Computed values

| crystal | symmetry | system | theory | remark | result |
|---|---|---|---|---|---|
| HfGaGe | Cmcm | (131) surface | DFT (r2SCAN) | - | molecular H2 adsorption energy (DFT, r2SCAN) -0.46 eV |
| trigonal Mg2TaIr3 | P-3m1, #164 | - | DFT (r2SCAN) | - | magnetic moment 0.0 μB per atom |
| monoclinic Ba2Si3O8 (dibarium trisilicate) | P2_1, #4 | Li_i | a hydrogen-like model (on r²SCAN's band mass) | a hydrogen-like estimate | donor ionization energy 0.09 eV; deepest defect level measured from the nearest band edge 0.09 eV |
| tetragonal LaAg2Bi2 | P4/nmm, #129 | (001) face | the study of adsorption in HSE06+D4 (starting from r²SCAN's structures) | - | energy change on hydrogen adsorption using the HSE06 hybrid functional with Grimme's D4 dispersion -0.17 eV; energy change on sulfur adsorption using the HSE06 hybrid functional with Grimme's D4 dispersion -0.68 eV; E_ads(H) − E_ads(S) (HSE06+D4) 0.51 eV |
| trigonal Zr6O | P-31c, #163 | - | DFT (r2SCAN) | - | bulk modulus K 117 GPa |
| Li4Ti2V3O10 | P-1 | - | r²SCAN+U | - | formation energy per atom -2.7 eV atom⁻¹ |
| orthorhombic Y3IrO | Cmcm, #63 | - | DFT (r2SCAN) | - | calculated density 7.76 g/cm3; energy above the convex hull of competing phases 82 meV per atom; cohesive energy 6.15 eV atom⁻¹; DOS at the Fermi level 0.59 per eV per atom |
| Hf2Cu2In | P42/mnm | (101) surface | DFT (r2SCAN) | - | vacuum work function 4.2 eV |
| orthorhombic NiSO4 (nickel sulfate) | Cmcm, #63 | - | r²SCAN+U | - | bulk modulus K 94 GPa |
| monoclinic Ta11RuSi24 | C2, #5 | - | DFT (PBEsol) | - | calculated density 9.01 g/cm3; energy above the convex hull of competing phases 19 meV per atom; DOS at the Fermi level 0.25 per eV per atom |
| triclinic Hf7SiO16 | P1, #1 | - | r²SCAN+rVV10 | - | magnetic moment 0.0 μB per atom |
| orthorhombic Pt15RuSe16 | Fmmm, #69 | - | DFT (r2SCAN) | - | G-modulus 24 GPa; tensile modulus 67 GPa |
| ThNiAl | P-62m | (11-21) surface, no spin | DFT (r2SCAN) | - | E_surf 1.4 J/m2 |
| monoclinic Sr2GeO4 (strontium orthogermanate) | P2_1/c, #14 | - | DFT (r2SCAN) | - | magnetic moment 0.0 μB per atom |
| Zr8NbV15O56 | R3 | - | DFT (r2SCAN) | - | calculated VBM–CBM gap 3.0 eV |
| CrZrNbTe4 | Cm | - | DFT (r2SCAN) | - | calculated density 6.53 g/cm3; energy above the convex hull of competing phases 102 meV per atom; cohesive energy 4.14 eV atom⁻¹; DOS at the Fermi level 0.10 per eV per atom |
| half-Heusler yttrium platinum bismuthide | - | - | hybrid DFT (HSE06) | - | calculated VBM–CBM gap 0.0 eV |
| Sc5Ir4Ge10 | P4/mbm | - | DFT (r2SCAN) | - | magnetic moment 0.0 μB per atom |
| hexagonal CrRu3 | P6_3/mmc, #194 | - | DFT (r2SCAN) | - | maximum local moment m_max 2.39 μ_B; magnetic polarization J 0.17 T; absolute value of the spin polarization at EF 3 %; energy by which FM order is favored over the best competing order 66 meV per magnetic atom |
| rhombohedral SnSb3 | R-3m, #166 | - | r²SCAN+rVV10 | - | G-modulus 20 GPa; tensile modulus 51 GPa |
| tetragonal Ti6CN2 | P4_2/mnm, #136 | (210) face | DFT (r2SCAN) | - | E_surf 2.5 J/m2 |
| monoclinic ordered Hf2.5Zr1.5N | C2/m, #12 | (20-1) face | DFT (r2SCAN) | on (20−1), O nearest to Hf and Zr, H to Hf | kinetic barrier to dissociation of surface-bound H2O with the r2SCAN meta-GGA 0.14 eV |
| triclinic BeZn7In8P8S8 | P1, #1 | - | hybrid DFT (HSE06) | - | volume 23 Å³ per atom |
| orthorhombic Ru63Cu | Fmm2, #42 | - | DFT (PBEsol) | - | calculated density 12.55 g/cm3; energy above the convex hull of competing phases 17 meV per atom; DOS at the Fermi level 0.79 per eV per atom |
| hexagonal YMg2Cu9 | P6_3/mmc, #194 | - | DFT (r2SCAN) | - | formation energy per atom -0.2 eV atom⁻¹ |
| monoclinic Ag7Cu(P2O7)4 | C2, #5 | - | DFT (r2SCAN) | - | magnetic moment 0.0 μB per atom |
| monoclinic Mg8ZnN6 | C2/m, #12 | - | DFT (r2SCAN) | - | volume 11 Å³ per atom |
| SrMg4Hg3Si8P16 | I-4 | - | r²SCANh | - | volume 21 Å³ per atom |
| Pd2ZrGa | Fm-3m | (311) surface | DFT (r2SCAN) | - | vacuum work function 4.2 eV |
| monoclinic AgInSeS | Cc, #9 | - | r²SCAN+rVV10 | - | formation energy per atom -0.5 eV atom⁻¹ |
| orthorhombic Gd2AgAl3 | Pmm2, #25 | - | DFT (r2SCAN) | - | calculated VBM–CBM gap 0.0 eV |
| hexagonal BaGeSi3O9 | P-6c2, #188 | - | an optimally tuned hybrid with spin-orbit coupling | - | calculated VBM–CBM gap 7.8 eV |